monoclinic ZrO2 (P21/c), La on Zr's site next to a vacancy of O, charge 0, spin 1/2, on the O site with 3 Zr at a mean 2.09 Å, about C1 symmetry, nucleus: Zr with 6 O at 2.07 to 2.17 Å, 3.6 Å from the atom with the most spin
functional: r2SCAN on HSE06 geometries
remark: not checked against measurements
C_Q(⁹¹Zr): -55.9 MHz

ordered Hf₀.₅Zr₀.₅O₂ (Pc), pair made of Ga incorporated on the Hf sublattice and La incorporated on the Hf sublattice, polar orthorhombic phase, Hf and Zr in alternate (001) planes, charge -1, spin 1/2, about C1 symmetry, nucleus: Zr with 7 O at 2.05 to 2.24 Å, 2.24 Å from the atom with the most spin
functional: hybrid DFT (HSE06)
remark: this charge is never the stable one
C_Q(⁹¹Zr): -18.4 MHz
EFG asymmetry parameter η: 0.89
atomic spin population (Voronoi partitioning): -0.015 electrons
site-projected net spin of s character (PAW sphere): -0.003 electrons
atomic p spin population ρ_p (PAW sphere): -0.001 electrons
d-projected spin magnetization within the atom's PAW sphere: -0.011 electrons